Computed values

compound, system, theory, remark, ⁶⁷Zn quadrupole coupling C_Q (eQV_zz/h) [MHz], η_Q
amorphous InGaZnO₄ generated with a cooling rate of 270 K/ps, "Zn atom (bonded to 4 O; 3.59 Å from the defect) at an O vacancy (charge +2; the missing O was bonded to 3 In; nearest metals In at 2.3 Å, In at 2.5 Å, In at 2.7 Å, In at 3.2 Å and Ga at 3.5 Å)", r2SCAN, such values missed their lab check; a learned potential made the glass, 24.2, 0.43